Simulation summary

LDA predicts that ZrMoN2 in P-6m2 has a DOS within ~0.2 eV of EF of 0.412 states/eV per atom and a mean Fermi speed of 4.465 10⁵ m/s.
r2SCAN gives Ti3AlSi in Pm-3m a DOS within ~0.2 eV of EF of 0.781 states/eV per atom.
LDA predicts that AuBiS2 in P3m1 (at the lattice parameters of AuInS2) has a DOS within ~0.2 eV of EF of 0.266 states/eV per atom and a mean Fermi speed of 4.779 10⁵ m/s.
LDA gives SrPd2AsGe in I4mm a DOS within ~0.2 eV of EF of 0.501 states/eV per atom.
PBE gives ReMnAl2Pb2 in P-4m2 a DOS within ~0.2 eV of EF of 0.363 states/eV per atom, a spin polarisation of the electronic states near the Fermi level of -32.51 % and a max. atomic spin moment ms of 2.788 μB.
r2SCAN gives ZrMoS4 in P-6m2 (ε_[11-20] = -0.75%, uniaxial) (remark: doubtful) a DOS within ~0.2 eV of EF of 0.133 states/eV per atom.
PBE gives Ag2Nb2O3Se3 in R3 (at the lattice parameters of Na2Nb2O3Se3) a DOS within ~0.2 eV of EF of 0.581 states/eV per atom.
PBE gives CoNiGe2 in Pmc21 ((100) biaxial strain, ε = -1%) a DOS within ~0.2 eV of EF of 0.334 states/eV per atom, a strain energy per atom of 0.960 meV/atom and an average of the two in-plane principal stresses (tension taken as positive) of -1.505 GPa.
PBE+D3(BJ) gives Zr2TiSSe5 in Cm (ε_[010] = +1%, uniaxial) a DOS within ~0.2 eV of EF of 0.135 states/eV per atom, a strain energy per atom of 0.642 meV/atom and a uniaxial stress (tension positive) of 1.015 GPa.
PBEsol gives Ru3Co3Ni in R3m a DOS within ~0.2 eV of EF of 1.430 states/eV per atom, a spin polarisation of the electronic states near the Fermi level of -23.01 % and a max. atomic spin moment ms of 1.432 μB.
LDA gives CsCl-type LaZn in Pm-3m a DOS within ~0.2 eV of EF of 0.949 states/eV per atom and a mean Fermi speed of 4.714 10⁵ m/s.
PBE gives HfMo2WN2 in P4mm a DOS within ~0.2 eV of EF of 0.375 states/eV per atom.